First-principles data

RuSi in No. 221, Sn at the Si position by optB86b-vdW on r2SCAN geometries (remark: not checked against measurements) => solution energy (against bulk Sn and bulk Si) 2.18 eV
Ru2Al3 in No. 139, interstitial S atom, most stable site, S next to 2 Al and 4 Ru, S taken from H2S with release of H2 by r²SCAN (remark: not checked against measurements) => solution energy (without zero-point energy) 2.48 eV, solution energy (with zero-point energy) 2.42 eV
Ni3Al in No. 221, V_Ni–P complex, P next to 8 Ni and 4 Al, including the vacancy's formation, P taken from P2 gas, removed Ni referred to the pure element by r2SCAN+rVV10 on rescaled r2SCAN geometries (remark: not checked against measurements; run without spin, though r2SCAN would give the crystal moments) => solution energy (without zero-point energy) -2.26 eV, solution energy (with zero-point energy from r2SCAN) -2.24 eV
TiAl3 in No. 139, V_Al–I complex, the lowest of the inequivalent Al sites, I next to 4 Ti and 8 Al, including the vacancy's formation, I taken from HI with release of H2, removed Al referred to the pure element by r2SCAN+rVV10 on rescaled r2SCAN geometries (remark: not checked against measurements) => solution energy (without zero-point energy) 2.05 eV, solution energy (with zero-point energy from r2SCAN) 2.07 eV
PtAl2 in No. 225, V_Pt–Ar complex, Ar next to 8 Al, including the vacancy's formation, Ar taken from Ar gas, removed Pt referred to the pure element by r²SCAN (remark: not checked against measurements) => solution energy (without zero-point energy) 6.44 eV, solution energy (with zero-point energy) 6.47 eV
MoC in No. 187, interstitial Mn atom by RPBE on r2SCAN geometries (remark: not checked against measurements) => solution energy (against bulk Mn) 5.73 eV
NbB2 in No. 191, Al at the B position by PBEsol on r2SCAN geometries (remark: not checked against measurements) => solution energy (against bulk Al and bulk B) 3.83 eV
RuTi in No. 221, Y at the Ru position, rich limits set by the pure elements or spontaneous vacancies, ignoring other compounds by PBEsol on r2SCAN geometries (remark: not checked against measurements; may not be converged with the cell's size) => solution energy (Ru-rich, Y from bulk Y) 4.20 eV, solution energy (Ti-rich, Y from bulk Y) 2.69 eV